Mg2ZnN2 in I4/mmm was studied in PBEsol, where its computed band gap equals 0.36 eV. Within PW91, ordered Zr0.4Ti0.6 in R-3m is found to have a DOS near E_F (about ±0.2 eV) of 1.863 states/eV per atom. ZrTiS4 in P-4m2 (at 6 GPa) was studied in PBEsol, where its unit-cell parameter a equals 4.202 Å, its c lattice constant equals 6.050 Å, its mass density equals 4.154 g/cm³, its mean nearest-neighbour (NN) spacing equals 2.445 Å, its shortest Ti–neighbor distance in the first coordination shell equals 2.410 Å and its d_max from Ti to its first coordination shell equals 2.410 Å. TiSi2GeO8 in P-1 (at p = 12 GPa) was studied in PET-OMAD-S (machine-learned potential), where its mean atomic volume equals 8.4 Å^3/atom. ordered Zr0.25Ti0.75SSe in P3m1 was studied in rev-vdW-DF2, where its mass density equals 4.397 g/cm³, its mean nearest-neighbour (NN) spacing equals 2.514 Å, its unit-cell parameter a equals 3.510 Å, its c lattice constant equals 24.03 Å and its average distance from the Ti site to its 6 nearest neighbors equals 2.485 Å. rubidium hydroxide in Cmcm (+1.5% [010]/[001] shear strain) was studied in TPSS (remark: doubtful: it relaxed to a cell whose proportions differ from the given one's by over 8%), where its reciprocal of the direction-averaged inverse hole effective mass equals 2.177 m_0, its energy relative to the unstrained structure equals 0.023 meV/atom and its shearing stress (τ) equals 0.023 GPa. PbSiGe6 in Amm2 (+0.8% [010] uniaxial strain) was studied in PBEsol, where its energy relative to the unstrained structure equals 0.775 meV/atom and its longitudinal stress in uniaxial tension (+) or compression (−) equals 0.693 GPa. Within PBEsol, Ba2F2ClI in P4mm (-1% [110] uniaxial strain) is found to have a mean atomic volume of 26.1 Å^3/atom.